First-principles data

According to PBEsol, monoclinic Zn₄Au₄LuYMg₂ (space group #13) ((2+2) SL) has a ΔEf of -0.6 eV/atom.